AtIBr$_{2}$ in Cmc2$_{1}$, orthorhombic by rVV10 → energy of formation -0.45 eV/atom
FeNi7B4 in Cmm2 by AM05 (remark: doubtful: it includes the strain energy of another functional's geometry) → energy of formation -0.36 eV/atom